Compound  Space group  System  Method  Remark  Result
GePdPt (11-20) surface  No. 156  4.1-Å-thick slab  HSE06 hybrid DFT  doubtful: it includes the strain energy of another functional's geometry  γ_surf 1.37 J m-2
AlAu2Pd2  No. 139  -  SevenNet-0 (machine-learned potential)  without LO-TO splitting  maximum zone-center phonon frequency (no LO-TO splitting) 281 cm-1